DFT results

Task: estimate the HSE06 result for thortveitite-type Ge2In2O7.
Answer: me* 0.28 m0

Task: estimate the r²SCAN+rVV10 result for rhombohedral BiFeO3 in R3c (+5.4% shear strain between [0001] and [11-20]).
Answer: me* 3.16 m0

Q: What does vdW-DF3-opt1 give for C4H12F4O2Se2Sn2 in P-1?
A: The me* is 1.55 m0.

Task: estimate the HSE06 result for Cu2S2Se2SiZn in Fmm2 (at 4 GPa).
Answer: me* 0.21 m0

Task: estimate the rVV10 result for C2H6Hg2O6S2 in C2/c (at 6 GPa).
Answer: me* 0.69 m0

Task: estimate the r²SCAN result for Mg2Se5TeZn4 in Cm (+2% biaxial strain in the (100) plane).
Answer: me* 0.15 m0

Q: What does r²SCAN+rVV10 give for ordered Sn0.5Ge0.5Se in Pmn21 (+1% uniaxial strain along [100]) (remark: doubtful)?
A: The me* is 0.31 m0.

Q: What does PBEsol give for In3N7Sc4 in I4/mmm (-0.5% biaxial strain in the (001) plane)?
A: The me* is 0.28 m0.

Task: estimate the rVV10 result for C10H12As2O4 in P-1.
Answer: me* 1.96 m0

Q: What does r²SCAN+D3(BJ)-ATM give for C9H4Cl3IO in P-1 (at 1.5 GPa) (remark: doubtful)?
A: The me* is 2.34 m0.

Q: What does r²SCAN give for wurtz-stannite Cu2MgS4Si (+1% biaxial strain in the (001) plane)?
A: The me* is 0.28 m0.

Task: estimate the LDA result for ordered GaP0.6As0.4 in C2 (-1% biaxial strain in the (010) plane).
Answer: me* 0.07 m0